Computed values

SmPO4 in P6222 | r2SCAN | ρ 4.52 g/cm^3 | energy relative to competing phases 28 meV atom⁻¹